First-principles data

r²SCAN run on Al6N5As (space group R3, no. 146), under biaxial strain of -1% in the (0001) plane finished: electron effective mass = 0.27 m_0
PBEsol run on Ag2InSbSe4 (space group Aem2, no. 39) finished: electron effective mass = 0.36 m_0
r²SCAN run on GeAs2O7 (space group P63/m) finished: electron effective mass = 0.46 m_0
LDA run on In3GaP4 (space group Amm2, no. 38) finished: electron effective mass = 0.04 m_0
SCAN run on Ba3SnO4 (space group Amm2, no. 38) finished: electron effective mass = 1.24 m_0
r²SCAN run on CsRb3Gd4O8 (space group R-3m, no. 166) finished: electron effective mass = 0.55 m_0
PBEsol run on Ag2ZnSiSe2Te2 (space group C2, no. 5) (remark: doubtful: the gap is so narrow that the bands may be inverted) finished: electron effective mass = 0.06 m_0
mTASK run on Lu2SSe2 (space group Immm, no. 71), ε_[001] = +2%, uniaxial finished: electron effective mass = 0.44 m_0
r²SCAN+D3(BJ) run on C5H10N2Se2 (space group C2/c, no. 15) finished: electron effective mass = 2.21 m_0
vdW-DF3-opt2 run on SbCl5 (space group P21/c, no. 14), pressurized to 1 GPa finished: electron effective mass = 0.78 m_0
LDA run on C6H6N2O2Te (space group P-1, no. 2) finished: electron effective mass = 1.99 m_0
PBEsol run on Pb2Mg2SSe3 (space group P3m1), on the lattice of Pb2Cd2SSe3 finished: electron effective mass = 0.43 m_0
revTPSS run on Cs2InSb (space group P21/m, no. 11), uniaxial ε_[010] = +1%, ε_⊥ = 0 (remark: doubtful) finished: electron effective mass = 1.01 m_0
r²SCAN run on MgCd6S7 (space group R3m) finished: electron effective mass = 0.18 m_0
PBEsol run on m-ZrO2, ε_[001] = -1.5%, uniaxial finished: electron effective mass = 1.38 m_0
PBEsol run on 8H-SiC (space group P63mc), -0.8% biaxial strain in the (11-20) plane finished: electron effective mass = 0.37 m_0; vs expt.: unstrained SiC (phase not stated): electron mass 0.6 m_e
rMGGAC run on WMo2Se6 (space group P-6m2, no. 187) (remark: doubtful) finished: electron effective mass = 0.61 m_0
PBEsol run on Na2ZnSiTe4 (space group I-4, no. 82) (remark: doubtful: it relaxed to a cell whose proportions differ from the given one's by over 8%) finished: electron effective mass = 1.42 m_0
r²SCAN run on Li3TaNb2Co3Al3 (space group P1, no. 1) (remark: doubtful: the gap is so narrow that the bands may be inverted) finished: electron effective mass = 2.25 m_0
SCAN+rVV10 run on SnBi4S7 (space group P-3m1, no. 164) finished: electron effective mass = 0.24 m_0
PBEsol run on CsMg4Bi3 (space group P4/mmm, no. 123) finished: electron effective mass = 0.34 m_0
r²SCAN run on CdHg2Zn2S5 (space group R3m, no. 160), pressurized to 8 GPa finished: electron effective mass = 0.13 m_0
PBEsol run on orthorhombic ZnSiN2, +3% shear, axes [001] and [100] finished: electron effective mass = 0.33 m_0
rVV10 run on C20F18N4 (space group P-1, no. 2) (remark: doubtful) finished: electron effective mass = 3.68 m_0